First-principles data

Q: What does r²SCAN give for Ta5Sb4 on O-terminated diamond(001)?
A: The interfacial energy is -1.81 J m⁻².

Q: What does r²SCAN give for the SrSi/InGaAs₂(001) interface?
A: The interfacial energy is -0.86 J m⁻².

Q: What does r²SCAN give for Y5Si3 on 3C-SiC(110)?
A: The interfacial energy is 1.83 J m⁻².

Q: What does r²SCAN give for the Ni₂In₃/CdSe(0001) interface?
A: The interfacial energy is 0.47 J m⁻².

Q: What does r²SCAN give for the NbPt₂/3C-SiC(001) interface?
A: The interfacial energy is 1.69 J m⁻².

Task: estimate the r²SCAN result for the Y/AlN(0001̄) interface.
Answer: interfacial energy -0.02 J m⁻²

Task: estimate the r²SCAN result for the Al/AlN(0001) interface.
Answer: interfacial energy 1.55 J m⁻²

Q: What does r²SCAN give for the Ga/AlN(0001̄) interface?
A: The interfacial energy is 1.63 J m⁻².

Task: estimate the r²SCAN result for the Ni₂In₃/GaN(101̄0) interface.
Answer: interfacial energy 1.73 J m⁻²

Q: What does r²SCAN give for the Pd/β-Ga₂O₃(100) interface?
A: The interfacial energy is 1.80 J m⁻².

Task: estimate the r²SCAN result for the NiSi/diamond(111) interface.
Answer: interfacial energy 3.13 J m⁻²

Q: What does r²SCAN give for ZrCu5 on 6H-SiC(0001)?
A: The interfacial energy is 1.44 J m⁻².

Q: What does r²SCAN give for Ca on GaN(000-1)?
A: The interfacial energy is -0.44 J m⁻².

Q: What does r²SCAN give for the Sc/6H-SiC(0001) interface?
A: The interfacial energy is -0.42 J m⁻².

Q: What does r²SCAN give for HfGe on diamond(001)?
A: The interfacial energy is 2.57 J m⁻².

Task: estimate the r²SCAN result for ZrMo2 on GaN(10-10).
Answer: interfacial energy 0.56 J m⁻²

Task: estimate the r²SCAN result for the Er/InGaAs₂(001) interface.
Answer: interfacial energy -3.10 J m⁻²

Task: estimate the r²SCAN result for SrSi on Si(111), with segregated Li.
Answer: interfacial energy 0.23 J m⁻²

Q: What does r²SCAN give for the Ti₂AlN/Ge(110) interface?
A: The interfacial energy is -0.49 J m⁻².

Q: What does r²SCAN give for Cu2Sb on β-Ga2O3(100)?
A: The interfacial energy is 1.25 J m⁻².

Task: estimate the r²SCAN result for the Hf₃Si₂/Cd₂SeTe(110) interface.
Answer: interfacial energy 0.52 J m⁻²

Q: What does r²SCAN give for ScSe on diamond(110)?
A: The interfacial energy is 3.39 J m⁻².

Q: What does r²SCAN give for Sr on InP(110)?
A: The interfacial energy is -2.64 J m⁻².

Task: estimate the r²SCAN result for Ni3B on GaSb(001).
Answer: interfacial energy 0.93 J m⁻²

Task: estimate the r²SCAN result for Hf2Ga on CdTe(110).
Answer: interfacial energy 0.44 J m⁻²

Q: What does r²SCAN give for the NbB/AlN(0001̄) interface?
A: The interfacial energy is 3.08 J m⁻².

Q: What does r²SCAN give for the ZrB₂/3C-SiC(001) interface?
A: The interfacial energy is 3.00 J m⁻².

Q: What does r²SCAN give for the Ni₃Ge/BAs(110) interface?
A: The interfacial energy is 1.00 J m⁻².

Task: estimate the r²SCAN result for the Re/BeTe(001) interface.
Answer: interfacial energy 1.97 J m⁻²

Q: What does r²SCAN give for the CoGa/AlAs(001) interface?
A: The interfacial energy is 1.10 J m⁻².

Q: What does r²SCAN give for the Nb₃Pt/Ga₂AsSb(110) interface?
A: The interfacial energy is 0.67 J m⁻².

Q: What does r²SCAN give for the Lu/BeTe(001) interface?
A: The interfacial energy is -1.23 J m⁻².